SevenNet-l3i5 (machine-learned potential) run on LiAlNi4Se8 (F-43m) finished: Voigt–Reuss–Hill shear modulus = 20.02 GPa, Young's modulus E in the Hill approximation = 54.91 GPa, stiffness matrix element C11 = 88.98 GPa, stiffness matrix element C12 = 62.12 GPa, stiffness matrix element C44 = 26.17 GPa